Computed values

B3PW91 predicts that monoclinic ordered GaTe0.625Se0.375 [#6] (Pm ordering, 53% unlike pairs) (remark: doubtful: it includes the strain energy of another functional's geometry) has a ΔE relative to the Pm ordered structure (36% unlike pairs) of -5.858 meV atom⁻¹.